DFT results

Compound; Space group; Case; Functional; Result
MoPt2-type VPt2; -; (001) face, 16.9 Å film; PBE; "mean distance to the nearest neighbour 2.699 Å; distance between the film's outermost nuclei 15.28 Å; shortest distance between two atoms 2.693 Å"
monoclinic ordered Sc0.5Al0.5N; Cm, No. 8; (010) face, 5.1 Å film; r2SCAN; "mean distance to the nearest neighbour 1.884 Å; distance between the film's outermost nuclei 3.538 Å; shortest distance between two atoms 1.804 Å"
orthorhombic Ag-Cu-Sn compound Ag2CuSn; Pmn21, No. 31; (100) face, 9.2 Å film; PBEsol; "mean distance to the nearest neighbour 2.772 Å; distance between the film's outermost nuclei 7.124 Å; shortest distance between two atoms 2.676 Å"
1T-HfSe2; P-3m1; sheet, 4 layers; PBE+D3(BJ); "mean distance to the nearest neighbour 2.671 Å; height between the outermost atoms 21.43 Å; mean spacing of the layers 6.084 Å"
orthorhombic tantalum vanadium carbide (Ta2VC3); Immm, No. 71; (001) face, 18.6 Å film; PBE; "mean distance to the nearest neighbour 2.154 Å; distance between the film's outermost nuclei 17.06 Å; shortest distance between two atoms 2.075 Å"
tetragonal lithium manganese arsenate; I-4, No. 82; (100) face, 7.5 Å film; PBE; "mean distance to the nearest neighbour 1.784 Å; distance between the film's outermost nuclei 6.993 Å; shortest distance between two atoms 1.677 Å"
cubic potassium thioantimonate; I-43m, No. 217; (001) face, 7.7 Å film; PBEsol; "mean distance to the nearest neighbour 2.639 Å; distance between the film's outermost nuclei 6.451 Å; shortest distance between two atoms 2.340 Å"
tetragonal thallium nickel tin telluride (Tl2NiSnTe4); I-42m, No. 121; (100) face, 12.5 Å film; PBEsol; "mean distance to the nearest neighbour 2.735 Å; distance between the film's outermost nuclei 11.21 Å; shortest distance between two atoms 2.499 Å"
tetragonal ordered Sn0.5Ge0.5O2; I41/a, No. 88; (001) face, 8.2 Å film; PBE; "mean distance to the nearest neighbour 1.854 Å; distance between the film's outermost nuclei 7.434 Å; shortest distance between two atoms 1.808 Å"
rhombohedral bismuth selenide; R-3m, No. 166; two-dimensional (2D) nanosheet, 1 layer; r2SCAN+D3(BJ); "mean distance to the nearest neighbour 2.894 Å; height between the outermost atoms 7.005 Å; lattice constant a 4.130 Å"
RuPtAuCu; Pmm2; (110) surface, 9.0 Å film; PBE; "mean distance to the nearest neighbour 2.591 Å; distance between the film's outermost nuclei 7.122 Å; shortest distance between two atoms 2.379 Å"
rhombohedral Ge3C; R3m, No. 160; (11-20) face, 7.3 Å film; PBE; "mean distance to the nearest neighbour 2.107 Å; distance between the film's outermost nuclei 6.915 Å; shortest distance between two atoms 1.937 Å"
orthorhombic scandium vanadium telluride (ScVTe10); Amm2, No. 38; two-dimensional (2D) nanosheet, 1 layer; PBE+D3(BJ); "mean distance to the nearest neighbour 2.831 Å; height between the outermost atoms 5.189 Å; lattice constant a 3.857 Å; lattice constant b 13.51 Å"
rhombohedral ordered CdSe0.2Te0.8; R3m, No. 160; (11-20) face, 4.6 Å film; PBE; "mean distance to the nearest neighbour 2.731 Å; distance between the film's outermost nuclei 2.917 Å; shortest distance between two atoms 2.604 Å"
rhombohedral WSiC2; R3m, No. 160; (11-20) face, 6.2 Å film; PBEsol; "mean distance to the nearest neighbour 1.879 Å; distance between the film's outermost nuclei 4.885 Å; shortest distance between two atoms 1.803 Å"
D023 ZrAl3; I4/mmm; (100) surface, 8.0 Å film; PBE; "mean distance to the nearest neighbour 2.836 Å; distance between the film's outermost nuclei 6.330 Å; shortest distance between two atoms 2.798 Å"